DFT results

formula; space group; experimental value; method; remark; maximum zone-center phonon frequency (no LO-TO splitting) [cm^-1]
orthorhombic ZrBr2Cl2; Cmmm, orthorhombic; -; r2SCAN+rVV10; without LO-TO splitting; 368
hexagonal NaAlGeO4; P63, hexagonal; -; r2SCAN+rVV10; without LO-TO splitting; 1010
LaScN2; R-3m; -; r2SCAN+rVV10; without LO-TO splitting; 558
MoO3; Cmcm; MoO3 (α, orthorhombic, Pnma): highest zone-centre phonon 995 cm⁻¹ (powder, Raman-active modes only, Raman scattering); r2SCAN+rVV10; without LO-TO splitting; 968